Calculated properties

rocksalt tin monosulfide
functional: LDA
remark: doubtful: it includes the strain energy of another functional's geometry
total-energy difference E − E_Imm2: -36.07 meV per atom

sulvanite-type copper vanadium selenide, P-43m symmetry prior to optimization
functional: r²SCAN
total-energy difference E − E_Imm2: -147.4 meV per atom

In₃Se [R-3m]
functional: r2SCAN+SOC
remark: doubtful: it includes the strain energy of another functional's geometry
total-energy difference E − E_Imm2: -29.16 meV per atom

NbMo [Pm-3m]
functional: PBEsol+SOC
remark: doubtful: it includes the strain energy of another functional's geometry
total-energy difference E − E_Imm2: -28.67 meV per atom